Calculated properties

When Sc on the Hf site complexed with Ti on the Hf site in m-HfO₂ (charge 0, spin 1/2, about C1 symmetry, nucleus: Ti with 7 O at 1.82 to 2.36 Å, part of the defect, 4.23 Å from the atom with the most spin) is calculated with DD-PBE0 on HSE06 geometries (remark: a lower, rearranged state exists), the net spin on the atom (in its Voronoi cell) is -0.001 electrons.